Computed values

[PBEsol] orthorhombic CdZnF4 (Cmmm, orthorhombic), at 3 GPa: a-axis lattice constant = 6.881 Å, b = 6.917 Å, cell parameter along the c axis = 3.283 Å, density = 5.394 g/cm³, mean nearest-neighbour distance = 2.041 Å, min. F–1NN distance = 1.969 Å
[PBEsol] monoclinic WMo (C2/m, monoclinic): a-axis lattice constant = 5.438 Å, b = 17.76 Å, cell parameter along the c axis = 2.727 Å, density = 14.98 g/cm³, mean nearest-neighbour distance = 2.715 Å, lattice parameter β (conventional cell) = 109.5 deg
[PBEsol] orthorhombic ZnB4Sn (Pmmm, orthorhombic): a-axis lattice constant = 3.094 Å, b = 3.780 Å, cell parameter along the c axis = 5.369 Å, density = 6.011 g/cm³, mean nearest-neighbour distance = 2.039 Å
[LDA] rhombohedral GaAl3P3As (R3m, rhombohedral): a-axis lattice constant = 3.876 Å, cell parameter along the c axis = 37.99 Å, density = 3.210 g/cm³, mean nearest-neighbour distance = 2.360 Å, min. Al–1NN distance = 2.352 Å, distance from Al to its farthest first-shell neighbor = 2.438 Å